[PBEsol] Ga1 In1 N2 (P3m1), -1.2% [0001] uniaxial strain (remark: without LO-TO splitting): highest phonon wavenumber at q = 0 (without LO–TO splitting) = 653 cm⁻¹
[LAK] Al2 Cu1 O4 Tl1 (P-6m2): density of states within about 0.2 eV of the Fermi energy = 0.128 states/eV per atom, electron spin polarization in an energy window around EF = -65.44 %, highest spin moment of any atom = 0.199 Bohr magnetons
[PW91] InGaBi2 (P4/mmm): density of states within about 0.2 eV of the Fermi energy = 0.539 states/eV per atom, average Fermi velocity = 9.588 10⁵ m/s
[EAM (force field)] Al2 Co1 Cu1 (R3m), +1% isotropic strain within the (10-10) plane: V/N = 14 Å³ per atom
[LDA] C1 Ge1 O4 (C2), with the lattice vectors of SiCO₄: computed direct band gap = 4.113 eV
[PBEsol] Ga2 In1 N3 (I-4m2), -1% [001] uniaxial strain: ⟨ε⊥⟩ = 0.376 %
[LDA] Se1 Te3 V1 W1 (P3m1): net magnetization = 0.1 μB per atom
[PBE] Ce2Pt2CdPb (Cm), +4.5% biaxial strain in the (001) plane: highest spin moment of any atom = 0.702 Bohr magnetons, mean biaxial stress (tension positive) = 3.913 GPa